HSE06 gives strontium hexafluorogermanate (space group #166) a theoretical band-gap energy of 8.35 eV. r2SCAN predicts that LaCo2Al9 (space group #191) has an E_form of -0.42 eV atom⁻¹. r2SCAN gives GdNiIn (space group #189) a maximum ρλ over the transport axes of 25.1 ×10⁻¹⁶ Ω m² and a current spin polarisation P of -6 %. r2SCAN predicts that Hf2InB (space group #166) has a magnitude of e²qQ/h at the In site of 525 MHz, a highest In NQR frequency of 87.5 MHz, an EFG V_zz (B) of 0.14 ×10²¹ V/m², a (V_xx − V_yy)/V_zz at the B site of 0.00, a magnitude of e²qQ/h at the B site of 0.139 MHz and a highest B NQR frequency of 0.069 MHz. r2SCAN predicts that Sm3IrO7 (space group #6) has an average spin moment per Ir atom including induced moments of 2 μ_B. r2SCAN gives Ba2Pd (space group #58) a ρ of 4.69 g/cm3. r2SCAN predicts that LiCu2Si (space group #225) has a reflectance at a wavelength of 450 nm of 41 %, a reflectance at a wavelength of 550 nm of 15 %, a reflectance at a wavelength of 633 nm of 64 % and a reflectance at a wavelength of 650 nm of 76 %. r2SCAN predicts that La3Ni3In8 (space group C2/m) has a g(E_F) of 0.52 per eV per atom. r2SCAN predicts that Ca2Pd6Bi (space group #12) has an imaginary part of the dielectric constant due to interband transitions at 3 eV of 9.5 and an imaginary part of the dielectric constant due to interband transitions at 5 eV of 5.4. r2SCAN + spin-orbit coupling gives C7H8AgN3O4 (space group #2) a spin splitting ΔE_VB of 0.00 meV, a valence-band spin-splitting coefficient α of 0.00 eV Å, a conduction-band spin splitting of 0.00 meV and a conduction-band spin-splitting coefficient α of 0.00 eV Å. r2SCAN+U+rVV10 gives Tl2AgCuCl5 (space group #36) an absolute local spin moment on Cu including SOC of 0.28 μ_B. r2SCAN+U gives EuCuO2 (space group R-3m) a bare plasma frequency ω_pl of 0.42 eV, an RMS Fermi velocity of 1.06 ×10⁵ m/s, a ρ_0λ product of 312 ×10⁻¹⁶ Ω m², a minimum plasma frequency of 0.40 eV, a Drude plasma energy (maximum over directions) of 0.47 eV and a best-axis ρλ of 266 ×10⁻¹⁶ Ω m². r2SCAN gives Co2RuAl3 (space group #123) a Co 3d PDOS at E_F (states/eV/Co atom) of 0.31, a Ru 4d PDOS at E_F (states/eV/Ru atom) of 0.63 and an Al 3p PDOS at E_F (states/eV/Al atom) of 0.11. r2SCAN gives La2YGaN (space group #123) an imaginary part of the dielectric constant due to interband transitions at 0.5 eV of 4.6, an imaginary part of the dielectric constant due to interband transitions at 0.75 eV of 11, an imaginary part of the dielectric constant due to interband transitions at 1 eV of 23, an imaginary part of the dielectric constant due to interband transitions at 1.25 eV of 27, an imaginary part of the dielectric constant due to interband transitions at 1.5 eV of 37 and an imaginary part of the dielectric constant due to interband transitions at 2 eV of 17. r2SCAN+rVV10 gives Ba6AuN (space group P-31m) a logarithmic derivative of the magnetic moment with respect to volume of 0.10 and a bulk modulus of 11.8 GPa. r2SCAN gives LiAg3Cl6 (space group Cmmm) a ⟨q_Bader⟩(Li) of 0.94 e, a ⟨q_Bader⟩(Ag) of 0.77 e and a ⟨q_Bader⟩(Cl) of -0.54 e. r2SCAN gives CeYGa3 (space group Cmcm) a g(E_F) of 0.56 per eV per atom. HSE06 gives Cs3HgBr5 (space group #62) a theoretical minimum direct energy gap of 3.62 eV, a theoretical band gap with SOC of 3.50 eV and a theoretical smallest direct gap including spin–orbit coupling (SOC) of 3.50 eV. r2SCAN gives Ti4InBiN2 (space group P-6m2) a Ti 3d PDOS at E_F (states/eV/Ti atom) of 0.97, an In 5s PDOS at E_F (states/eV/In atom) of 0.060, an In 5p PDOS at E_F (states/eV/In atom) of 0.25, a Bi 6s PDOS at E_F (states/eV/Bi atom) of 0.018, a Bi 6p PDOS at E_F (states/eV/Bi atom) of 0.39 and a N 2p PDOS at E_F (states/eV/N atom) of 0.064. r2SCAN predicts that RaSbO2Cl (space group Cmcm) has a closest Sb–O contact distance of 2.08 Å, a closest Ra–O contact distance of 2.82 Å and a closest Ra–Cl contact distance of 3.24 Å. r2SCAN gives La2Au4InAl3 (space group P-4m2) a g(E_F) of 0.55 per eV per atom. r2SCAN predicts that Pd3Au3In (space group #166) has an occupation n_4d per Pd atom of 9.4, a Pd 4d-band center vs. E_F (occupied states) of -2.60 eV, an occupation n_5d per Au atom of 9.7, an Au 5d-band center vs. E_F (occupied states) of -3.81 eV, an occupation n_5s per In atom of 1.3 and an In 5s-band center vs. E_F (occupied states) of -5.68 eV. r2SCAN gives Y2RuPtC (space group #123) a maximum ρλ over the transport axes of 29.1 ×10⁻¹⁶ Ω m². r2SCAN gives Pu3GeC (space group P63/mmc) an absolute local spin moment on Pu including SOC of 4.26 μ_B, an absolute local spin moment on Ge including SOC of 0.30 μ_B, an absolute local spin moment on C including SOC of 0.32 μ_B and a total spin magnetic moment with spin-orbit coupling of 15.53 μB per formula unit.